DFT results

the reaction SiH2I2* → SiH2I* + I* on Si-terminated TaSi2(10-12) precovered with 7.9 Br per nm², 1.53 nm² cell by optB88-vdW//rev-vdW-DF2 (remark: the same calculation in rev-vdW-DF2 missed its lab check on clean surfaces' barriers; the surface itself rearranges; an adsorbed state may be short-lived; it may split as it lands; the layer has a lower arrangement that the search missed; the layer rearranges into a higher form than its reference, and a lower one may exist; may include a further rebuilding of the surface; only an estimate, as no saddle converged) => energy barrier for the surface reaction from the adsorbed initial state 2.64 eV
SiH2OC(CH3)(CHC(CH3)(O))* → acac* + SiH2* on Ir(100), acac: acetylacetonate by RPBE//rev-vdW-DF2 (remark: the saddle is mainly another motion than the bond's breaking; further bonds break past the saddle) => energy barrier for the surface reaction from the adsorbed initial state 0.26 eV